Relaxed structures from a DFT study of SiCl4 adsorbed on Si-terminated MnP-type RhSi(011) (axes b < a < c) precovered with 10.1 F per nm²

They can include metastable forms and reference structures, such as a clean host or a free molecule. Learned potentials proposed many of the starting structures, and made any amorphous part.

A slab (Cl4F16Rh48Si49), relaxed in rev-vdW-DF2 with the first 48 atoms held:
117
Lattice="13.2151 0 0 -5.5688 11.9845 0 0 0 27.5" pbc="T T F"
Si 12.645 1.027 6
Si 5.431 1.414 6
Si 7.949 4.023 6
Si 0.735 4.41 6
Si 3.253 7.019 6
Si 9.255 7.406 6
Si -1.443 10.016 6
Si 4.559 10.403 6
Rh 10.353 0.718 6.726
Rh 1.421 2.201 6.726
Rh 5.657 3.714 6.726
Rh 9.94 5.197 6.726
Rh 0.961 6.71 6.726
Rh 5.244 8.194 6.726
Rh -3.735 9.707 6.726
Rh 0.548 11.19 6.726
Rh 3.475 0.243 6.992
Rh 7.711 1.756 6.992
Rh -1.221 3.239 6.992
Rh 3.015 4.752 6.992
Rh 7.298 6.235 6.992
Rh -1.681 7.748 6.992
Rh 2.602 9.231 6.992
Rh 6.838 10.744 6.992
Si 3.701 2.543 7.718
Si 9.702 2.93 7.718
Si -0.995 5.539 7.718
Si 5.006 5.926 7.718
Si 7.524 8.535 7.718
Si 0.31 8.922 7.718
Si 2.828 11.531 7.718
Si -4.386 11.918 7.718
Si 0.161 2.173 8.795
Si 6.162 2.559 8.795
Si 8.68 5.169 8.795
Si 1.466 5.556 8.795
Si 3.984 8.165 8.795
Si -3.23 8.552 8.795
Si -0.712 11.161 8.795
Si 5.289 11.548 8.795
Rh 6.848 0.35 9.521
Rh 11.084 1.863 9.521
Rh 2.152 3.346 9.521
Rh 6.388 4.859 9.521
Rh -2.544 6.343 9.521
Rh 1.692 7.856 9.521
Rh 5.975 9.339 9.521
Rh -3.004 10.852 9.521
Rh 4.223 1.389 9.728
Rh -0.484 4.372 9.748
Rh 8.053 7.379 9.712
Rh -0.961 8.899 9.739
Rh 3.359 10.373 9.742
Rh 8.455 2.929 9.768
Rh 3.731 5.901 9.764
Rh 7.591 11.937 9.804
Si 9.136 0.694 10.501
Si 1.966 1.11 10.505
Si 4.43 3.708 10.546
Si 10.456 4.1 10.513
Si -0.253 6.693 10.498
Si 5.745 7.082 10.454
Si 8.241 9.69 10.528
Si 1.067 10.077 10.5
Si 5.503 0.559 11.648
Si 11.686 0.754 11.642
Si 0.844 3.418 11.631
Si 6.918 3.711 11.584
Si 9.447 6.374 11.644
Si -2.399 9.747 11.61
Si 2.286 6.733 11.707
Si 4.726 9.424 11.698
Rh 11.773 3.05 12.149
Rh 3.222 0.015 12.192
Rh 7.639 1.459 12.202
Rh 2.833 4.428 12.197
Rh 7.118 6.116 12.154
Rh 2.377 9.037 12.188
Rh -1.737 7.513 12.253
Rh 6.765 10.42 12.257
Rh 0.703 1.179 12.409
Rh 9.091 4.05 12.403
Rh 4.591 7.202 12.425
Rh 0.333 5.741 12.484
Rh 8.866 8.612 12.48
Rh -0.155 10.2 12.453
Rh 4.211 11.758 12.5
Rh 5.036 2.852 12.594
Si 0.452 8.023 13.319
Si 6.639 8.174 13.329
Si 9.464 1.879 13.745
Si -3.67 10.627 13.706
Si 1.288 11.691 13.7
Si 5.881 4.84 13.755
F 11.009 2.392 14.208
Si 2.553 3.466 14.306
F 9.884 5.213 14.321
Si -2.1 6.327 14.26
F 1.401 2.265 14.384
F 2.452 10.853 14.486
F -4.878 11.42 14.486
F -0.898 5.328 14.728
F 4.752 5.561 14.684
F 6.016 0.307 14.931
F 3.819 2.604 14.874
F 6.87 4.26 14.89
F 0.6 7.961 14.922
F 6.632 8.207 14.942
F -2.777 10.145 14.954
F 8.867 1.816 15.233
Cl 5.413 11.132 15.311
F 2.119 4.413 15.512
F -2.422 7.222 15.535
Cl 3.626 8.35 15.972
Si 4.504 9.991 16.792
Cl 3.124 11.147 17.717
Cl 5.958 9.432 18.087

A slab (Cl4F16Rh48Si49), relaxed in rev-vdW-DF2 with the first 48 atoms held:
117
Lattice="13.2151 0 0 -5.5688 11.9845 0 0 0 27.5" pbc="T T F"
Si 12.645 1.027 6
Si 5.431 1.414 6
Si 7.949 4.023 6
Si 0.735 4.41 6
Si 3.253 7.019 6
Si 9.255 7.406 6
Si -1.443 10.016 6
Si 4.559 10.403 6
Rh 10.353 0.718 6.726
Rh 1.421 2.201 6.726
Rh 5.657 3.714 6.726
Rh 9.94 5.197 6.726
Rh 0.961 6.71 6.726
Rh 5.244 8.194 6.726
Rh -3.735 9.707 6.726
Rh 0.548 11.19 6.726
Rh 3.475 0.243 6.992
Rh 7.711 1.756 6.992
Rh -1.221 3.239 6.992
Rh 3.015 4.752 6.992
Rh 7.298 6.235 6.992
Rh -1.681 7.748 6.992
Rh 2.602 9.231 6.992
Rh 6.838 10.744 6.992
Si 3.701 2.543 7.718
Si 9.702 2.93 7.718
Si -0.995 5.539 7.718
Si 5.006 5.926 7.718
Si 7.524 8.535 7.718
Si 0.31 8.922 7.718
Si 2.828 11.531 7.718
Si -4.386 11.918 7.718
Si 0.161 2.173 8.795
Si 6.162 2.559 8.795
Si 8.68 5.169 8.795
Si 1.466 5.556 8.795
Si 3.984 8.165 8.795
Si -3.23 8.552 8.795
Si -0.712 11.161 8.795
Si 5.289 11.548 8.795
Rh 6.848 0.35 9.521
Rh 11.084 1.863 9.521
Rh 2.152 3.346 9.521
Rh 6.388 4.859 9.521
Rh -2.544 6.343 9.521
Rh 1.692 7.856 9.521
Rh 5.975 9.339 9.521
Rh -3.004 10.852 9.521
Rh 4.208 1.368 9.745
Rh 3.733 5.914 9.738
Rh 8.05 7.372 9.711
Rh -0.962 8.894 9.738
Rh 3.355 10.373 9.742
Rh 8.448 2.925 9.764
Rh -0.484 4.367 9.751
Rh 7.582 11.937 9.783
Si 9.13 0.698 10.495
Si 1.957 1.107 10.511
Si 4.435 3.714 10.473
Si 10.452 4.09 10.509
Si -0.259 6.694 10.477
Si 5.746 7.082 10.466
Si 8.229 9.703 10.491
Si 1.062 10.078 10.504
Si 5.492 0.496 11.646
Si 6.905 3.705 11.581
Si 9.433 6.321 11.636
Si -2.41 9.696 11.583
Si 11.681 0.74 11.65
Si 0.827 3.431 11.661
Si 2.275 6.751 11.691
Si 4.707 9.435 11.691
Rh 2.858 4.469 12.12
Rh 7.622 1.443 12.2
Rh 11.753 3.037 12.154
Rh 7.089 6.11 12.166
Rh -1.75 7.474 12.246
Rh 2.362 9.044 12.193
Rh 6.757 10.409 12.229
Rh 3.167 0.028 12.321
Rh 0.697 1.21 12.394
Rh 9.075 4.021 12.4
Rh 0.329 5.719 12.447
Rh 4.579 7.226 12.431
Rh 8.828 8.55 12.401
Rh 4.997 2.8 12.476
Rh -0.188 10.168 12.455
Rh 4.193 11.75 12.489
Si 0.446 7.995 13.311
Si 6.63 8.179 13.334
Si 5.695 4.819 13.645
Si 9.448 1.856 13.745
Si -3.717 10.436 13.693
Si 1.328 11.626 13.669
F 10.99 2.372 14.212
Si -2.088 6.257 14.246
F 9.873 5.167 14.318
Si 3.013 1.092 14.412
F 4.328 5.389 14.377
F 2.499 10.8 14.464
F -4.898 11.201 14.528
F 1.596 1.896 14.604
F 4.065 2.319 14.638
F -0.889 5.222 14.655
F 6.058 0.221 14.918
F 6.553 4.377 14.931
F 0.602 7.908 14.914
F 6.652 8.217 14.946
F -2.837 9.796 14.874
F 8.842 1.802 15.231
Cl 5.399 11.12 15.457
F -2.347 7.107 15.563
F 3.164 0.286 15.772
Cl 3.654 8.281 15.953
Si 4.453 9.928 16.855
Cl 2.99 11.01 17.744
Cl 5.846 9.352 18.21

A slab (Cl4F16Rh48Si49), relaxed in rev-vdW-DF2 with the first 48 atoms held:
117
Lattice="13.2151 0 0 -5.5688 11.9845 0 0 0 27.5" pbc="T T F"
Si 12.645 1.027 6
Si 5.431 1.414 6
Si 7.949 4.023 6
Si 0.735 4.41 6
Si 3.253 7.019 6
Si 9.255 7.406 6
Si -1.443 10.016 6
Si 4.559 10.403 6
Rh 10.353 0.718 6.726
Rh 1.421 2.201 6.726
Rh 5.657 3.714 6.726
Rh 9.94 5.197 6.726
Rh 0.961 6.71 6.726
Rh 5.244 8.194 6.726
Rh -3.735 9.707 6.726
Rh 0.548 11.19 6.726
Rh 3.475 0.243 6.992
Rh 7.711 1.756 6.992
Rh -1.221 3.239 6.992
Rh 3.015 4.752 6.992
Rh 7.298 6.235 6.992
Rh -1.681 7.748 6.992
Rh 2.602 9.231 6.992
Rh 6.838 10.744 6.992
Si 3.701 2.543 7.718
Si 9.702 2.93 7.718
Si -0.995 5.539 7.718
Si 5.006 5.926 7.718
Si 7.524 8.535 7.718
Si 0.31 8.922 7.718
Si 2.828 11.531 7.718
Si -4.386 11.918 7.718
Si 0.161 2.173 8.795
Si 6.162 2.559 8.795
Si 8.68 5.169 8.795
Si 1.466 5.556 8.795
Si 3.984 8.165 8.795
Si -3.23 8.552 8.795
Si -0.712 11.161 8.795
Si 5.289 11.548 8.795
Rh 6.848 0.35 9.521
Rh 11.084 1.863 9.521
Rh 2.152 3.346 9.521
Rh 6.388 4.859 9.521
Rh -2.544 6.343 9.521
Rh 1.692 7.856 9.521
Rh 5.975 9.339 9.521
Rh -3.004 10.852 9.521
Rh 4.222 1.387 9.738
Rh 8.052 7.373 9.716
Rh -0.963 8.902 9.734
Rh 3.357 10.376 9.745
Rh 8.453 2.931 9.769
Rh -0.482 4.368 9.751
Rh 3.737 5.914 9.763
Rh 7.578 11.929 9.778
Si 9.134 0.701 10.496
Si 1.971 1.084 10.514
Si 4.428 3.72 10.514
Si 10.464 4.09 10.518
Si -0.265 6.705 10.467
Si 5.752 7.085 10.473
Si 8.239 9.7 10.503
Si 1.067 10.075 10.502
Si 5.509 0.5 11.629
Si 11.684 0.751 11.648
Si 0.85 3.425 11.626
Si 6.915 3.716 11.587
Si 9.438 6.347 11.641
Si -2.41 9.745 11.611
Si 2.289 6.759 11.686
Si 4.721 9.44 11.698
Rh 3.212 0.014 12.244
Rh 7.629 1.452 12.2
Rh 11.786 3.035 12.164
Rh 2.87 4.491 12.156
Rh 7.1 6.114 12.18
Rh -1.746 7.502 12.241
Rh 2.374 9.043 12.197
Rh 6.766 10.432 12.228
Rh 9.09 4.036 12.399
Rh 0.333 5.729 12.422
Rh 4.596 7.23 12.444
Rh 8.851 8.585 12.44
Rh -0.17 10.175 12.45
Rh 0.787 1.236 12.472
Rh 5.027 2.808 12.518
Rh 4.199 11.759 12.493
Si 0.446 7.998 13.304
Si 6.642 8.198 13.339
Si 9.452 1.861 13.75
Si 5.766 4.803 13.709
Si -3.75 10.576 13.68
Si 1.298 11.662 13.682
Si 2.046 2.12 14.239
F 10.988 2.39 14.219
Si -2.099 6.314 14.248
F 2.149 3.766 14.329
F 9.883 5.2 14.319
F 3.644 1.808 14.43
F 2.494 10.822 14.43
F 4.512 5.483 14.516
F -5.024 11.243 14.476
F -0.893 5.316 14.707
F 6.052 0.242 14.946
F 6.686 4.309 14.935
F 0.6 7.917 14.907
F -2.815 10.168 14.926
F 6.641 8.257 14.95
F 8.842 1.806 15.233
F -2.414 7.209 15.525
Cl 5.362 11.145 15.544
F 1.402 1.731 15.641
Cl 3.621 8.292 15.922
Si 4.377 9.925 16.884
Cl 2.874 10.976 17.745
Cl 5.722 9.323 18.276

A slab (Cl4F16Rh48Si49), relaxed in rev-vdW-DF2 with the first 48 atoms held:
117
Lattice="13.2151 0 0 -5.5688 11.9845 0 0 0 27.5" pbc="T T F"
Si 12.645 1.027 6
Si 5.431 1.414 6
Si 7.949 4.023 6
Si 0.735 4.41 6
Si 3.253 7.019 6
Si 9.255 7.406 6
Si -1.443 10.016 6
Si 4.559 10.403 6
Rh 10.353 0.718 6.726
Rh 1.421 2.201 6.726
Rh 5.657 3.714 6.726
Rh 9.94 5.197 6.726
Rh 0.961 6.71 6.726
Rh 5.244 8.194 6.726
Rh -3.735 9.707 6.726
Rh 0.548 11.19 6.726
Rh 3.475 0.243 6.992
Rh 7.711 1.756 6.992
Rh -1.221 3.239 6.992
Rh 3.015 4.752 6.992
Rh 7.298 6.235 6.992
Rh -1.681 7.748 6.992
Rh 2.602 9.231 6.992
Rh 6.838 10.744 6.992
Si 3.701 2.543 7.718
Si 9.702 2.93 7.718
Si -0.995 5.539 7.718
Si 5.006 5.926 7.718
Si 7.524 8.535 7.718
Si 0.31 8.922 7.718
Si 2.828 11.531 7.718
Si -4.386 11.918 7.718
Si 0.161 2.173 8.795
Si 6.162 2.559 8.795
Si 8.68 5.169 8.795
Si 1.466 5.556 8.795
Si 3.984 8.165 8.795
Si -3.23 8.552 8.795
Si -0.712 11.161 8.795
Si 5.289 11.548 8.795
Rh 6.848 0.35 9.521
Rh 11.084 1.863 9.521
Rh 2.152 3.346 9.521
Rh 6.388 4.859 9.521
Rh -2.544 6.343 9.521
Rh 1.692 7.856 9.521
Rh 5.975 9.339 9.521
Rh -3.004 10.852 9.521
Rh 4.227 1.38 9.731
Rh -0.477 4.374 9.749
Rh 8.047 7.376 9.711
Rh -0.961 8.898 9.741
Rh 3.354 10.374 9.735
Rh 8.451 2.942 9.767
Rh 3.74 5.921 9.76
Rh 7.595 11.941 9.825
Si 9.125 0.716 10.476
Si 1.983 1.103 10.519
Si 4.415 3.711 10.477
Si 10.459 4.099 10.506
Si -0.255 6.693 10.491
Si 5.736 7.092 10.497
Si 8.244 9.695 10.519
Si 1.066 10.062 10.502
Si 5.538 0.462 11.635
Si 11.702 0.763 11.646
Si 0.885 3.436 11.634
Si 9.431 6.372 11.634
Si 4.73 9.464 11.637
Si -2.418 9.73 11.621
Si 6.906 3.719 11.653
Si 2.282 6.762 11.689
Rh -1.423 3.063 12.137
Rh 7.103 6.111 12.141
Rh 7.646 1.454 12.2
Rh -1.754 7.49 12.243
Rh 2.399 9.053 12.199
Rh 6.741 10.478 12.204
Rh -2.343 11.975 12.214
Rh 2.954 4.516 12.264
Rh 0.721 1.211 12.411
Rh 4.992 2.689 12.43
Rh 9.1 4.04 12.404
Rh 4.199 11.763 12.446
Rh 0.351 5.725 12.469
Rh 4.593 7.207 12.525
Rh 8.807 8.599 12.469
Rh -0.149 10.164 12.462
Si 5.197 4.969 13.273
Si 0.433 7.995 13.314
Si 6.685 8.059 13.645
Si 9.51 1.859 13.717
Si -3.697 10.605 13.707
Si 1.411 11.602 13.672
F 11.05 2.382 14.193
Si -2.119 6.307 14.25
Si 2.592 3.401 14.293
F 9.861 5.187 14.303
F 6.18 9.54 14.267
F 1.289 2.377 14.397
F 2.606 10.802 14.475
F -4.905 11.428 14.457
F 3.747 2.327 14.71
F -0.919 5.311 14.727
F 6.131 0.196 14.911
F 5.439 4.84 14.862
F 0.485 7.98 14.926
F -2.83 10.113 14.97
F 7.062 7.408 15.074
Cl 3.485 7.513 15.115
F 8.921 1.767 15.211
F -2.457 7.192 15.527
F 2.385 4.318 15.581
Si 3.91 8.057 17.087
Cl 4.711 9.916 17.098
Cl 5.191 6.695 17.852
Cl 2.134 8.034 18.059

A slab (Cl4F16Rh48Si49), relaxed in rev-vdW-DF2 with the first 48 atoms held:
117
Lattice="13.2151 0 0 -5.5688 11.9845 0 0 0 27.5" pbc="T T F"
Si 12.645 1.027 6
Si 5.431 1.414 6
Si 7.949 4.023 6
Si 0.735 4.41 6
Si 3.253 7.019 6
Si 9.255 7.406 6
Si -1.443 10.016 6
Si 4.559 10.403 6
Rh 10.353 0.718 6.726
Rh 1.421 2.201 6.726
Rh 5.657 3.714 6.726
Rh 9.94 5.197 6.726
Rh 0.961 6.71 6.726
Rh 5.244 8.194 6.726
Rh -3.735 9.707 6.726
Rh 0.548 11.19 6.726
Rh 3.475 0.243 6.992
Rh 7.711 1.756 6.992
Rh -1.221 3.239 6.992
Rh 3.015 4.752 6.992
Rh 7.298 6.235 6.992
Rh -1.681 7.748 6.992
Rh 2.602 9.231 6.992
Rh 6.838 10.744 6.992
Si 3.701 2.543 7.718
Si 9.702 2.93 7.718
Si -0.995 5.539 7.718
Si 5.006 5.926 7.718
Si 7.524 8.535 7.718
Si 0.31 8.922 7.718
Si 2.828 11.531 7.718
Si -4.386 11.918 7.718
Si 0.161 2.173 8.795
Si 6.162 2.559 8.795
Si 8.68 5.169 8.795
Si 1.466 5.556 8.795
Si 3.984 8.165 8.795
Si -3.23 8.552 8.795
Si -0.712 11.161 8.795
Si 5.289 11.548 8.795
Rh 6.848 0.35 9.521
Rh 11.084 1.863 9.521
Rh 2.152 3.346 9.521
Rh 6.388 4.859 9.521
Rh -2.544 6.343 9.521
Rh 1.692 7.856 9.521
Rh 5.975 9.339 9.521
Rh -3.004 10.852 9.521
Rh 4.225 1.389 9.735
Rh -0.485 4.371 9.748
Rh 8.052 7.373 9.712
Rh -0.963 8.901 9.74
Rh 3.358 10.372 9.738
Rh 8.453 2.934 9.764
Rh 3.73 5.899 9.762
Rh 7.59 11.939 9.795
Si 9.128 0.704 10.476
Si 1.968 1.105 10.507
Si 4.432 3.707 10.548
Si 10.453 4.103 10.514
Si -0.257 6.694 10.493
Si 5.748 7.078 10.454
Si 8.247 9.688 10.512
Si 1.065 10.078 10.495
Si 11.677 0.751 11.643
Si 0.842 3.415 11.628
Si 6.922 3.718 11.588
Si 9.441 6.363 11.649
Si -2.408 9.748 11.626
Si 5.505 0.562 11.669
Si 2.278 6.721 11.704
Si 4.723 9.412 11.702
Rh 11.773 3.048 12.146
Rh 3.212 0.015 12.204
Rh 7.651 1.458 12.197
Rh 2.832 4.421 12.197
Rh 7.113 6.127 12.172
Rh -1.746 7.51 12.246
Rh 2.372 9.029 12.181
Rh 6.763 10.429 12.226
Rh 0.698 1.176 12.406
Rh 9.095 4.044 12.406
Rh 4.575 7.182 12.413
Rh 0.323 5.731 12.477
Rh 8.846 8.606 12.472
Rh -0.146 10.2 12.452
Rh 4.195 11.733 12.453
Rh 5.042 2.855 12.597
Si 0.446 8.015 13.3
Si 6.601 8.215 13.321
Si 9.493 1.815 13.74
Si -3.754 10.643 13.691
Si 1.381 11.629 13.68
Si 5.889 4.839 13.767
F 11.018 2.39 14.194
Si 2.558 3.448 14.304
F 9.894 5.208 14.324
Si -2.099 6.332 14.262
F 1.406 2.244 14.378
F 2.598 10.822 14.433
F -5.019 11.383 14.446
F -0.89 5.344 14.734
F 4.757 5.547 14.696
F 6.127 0.23 14.93
F 3.827 2.578 14.856
F 6.885 4.25 14.89
F 0.567 7.957 14.904
F 6.473 8.358 14.919
F -2.871 10.197 14.958
F 8.924 1.69 15.233
F 2.127 4.382 15.518
F -2.429 7.234 15.529
Cl 3.559 8.154 16.247
Cl 1.056 9.992 17.47
Si 2.216 8.348 17.778
Cl 1.059 6.682 17.89
Cl 3.256 8.573 19.514

A slab (F16Rh48Si48), relaxed in rev-vdW-DF2 with the first 48 atoms held:
112
Lattice="13.2151 0 0 -5.5688 11.9845 0 0 0 27.5" pbc="T T F"
Si 12.645 1.027 6
Si 5.431 1.414 6
Si 7.949 4.023 6
Si 0.735 4.41 6
Si 3.253 7.019 6
Si 9.255 7.406 6
Si -1.443 10.016 6
Si 4.559 10.403 6
Rh 10.353 0.718 6.726
Rh 1.421 2.201 6.726
Rh 5.657 3.714 6.726
Rh 9.94 5.197 6.726
Rh 0.961 6.71 6.726
Rh 5.244 8.194 6.726
Rh -3.735 9.707 6.726
Rh 0.548 11.19 6.726
Rh 3.475 0.243 6.992
Rh 7.711 1.756 6.992
Rh -1.221 3.239 6.992
Rh 3.015 4.752 6.992
Rh 7.298 6.235 6.992
Rh -1.681 7.748 6.992
Rh 2.602 9.231 6.992
Rh 6.838 10.744 6.992
Si 3.701 2.543 7.718
Si 9.702 2.93 7.718
Si -0.995 5.539 7.718
Si 5.006 5.926 7.718
Si 7.524 8.535 7.718
Si 0.31 8.922 7.718
Si 2.828 11.531 7.718
Si -4.386 11.918 7.718
Si 0.161 2.173 8.795
Si 6.162 2.559 8.795
Si 8.68 5.169 8.795
Si 1.466 5.556 8.795
Si 3.984 8.165 8.795
Si -3.23 8.552 8.795
Si -0.712 11.161 8.795
Si 5.289 11.548 8.795
Rh 6.848 0.35 9.521
Rh 11.084 1.863 9.521
Rh 2.152 3.346 9.521
Rh 6.388 4.859 9.521
Rh -2.544 6.343 9.521
Rh 1.692 7.856 9.521
Rh 5.975 9.339 9.521
Rh -3.004 10.852 9.521
Rh 4.228 1.38 9.733
Rh -0.479 4.374 9.748
Rh 8.051 7.376 9.71
Rh -0.964 8.898 9.742
Rh 3.354 10.374 9.73
Rh 8.451 2.944 9.768
Rh 3.739 5.919 9.752
Rh 7.595 11.94 9.827
Si 9.124 0.716 10.477
Si 1.985 1.102 10.52
Si 4.417 3.709 10.473
Si 10.457 4.102 10.508
Si -0.258 6.696 10.494
Si 5.752 7.083 10.468
Si 8.246 9.694 10.527
Si 1.06 10.066 10.5
Si 5.538 0.456 11.64
Si 11.698 0.762 11.646
Si 0.875 3.432 11.63
Si 9.44 6.387 11.644
Si 4.726 9.474 11.644
Si -2.422 9.727 11.626
Si 6.906 3.726 11.658
Si 2.272 6.766 11.694
Rh 11.786 3.059 12.137
Rh 7.1 6.116 12.138
Rh 7.642 1.459 12.197
Rh 2.948 4.518 12.249
Rh 2.409 9.061 12.182
Rh 6.736 10.476 12.212
Rh -2.343 11.972 12.215
Rh -1.74 7.498 12.262
Rh 0.718 1.212 12.409
Rh 4.994 2.696 12.432
Rh 9.1 4.051 12.406
Rh 0.343 5.717 12.465
Rh 4.575 7.199 12.457
Rh 8.796 8.604 12.481
Rh -0.146 10.155 12.47
Rh 4.194 11.771 12.452
Si 5.165 4.986 13.262
Si 0.495 7.99 13.319
Si 6.619 8.062 13.644
Si 9.502 1.873 13.721
Si -3.697 10.608 13.712
Si 1.412 11.601 13.673
F 11.045 2.385 14.194
Si 2.585 3.409 14.284
F 9.864 5.203 14.312
Si -2.094 6.295 14.257
F 6.142 9.541 14.284
F 1.289 2.377 14.384
F -4.911 11.437 14.444
F 2.617 10.812 14.465
F 3.745 2.345 14.706
F -0.905 5.269 14.7
F 6.131 0.197 14.908
F 5.376 4.908 14.856
F 0.694 7.908 14.915
F 7.031 7.388 15.048
F -2.841 10.113 14.977
F 8.9 1.805 15.207
F -2.385 7.18 15.543
F 2.363 4.342 15.553
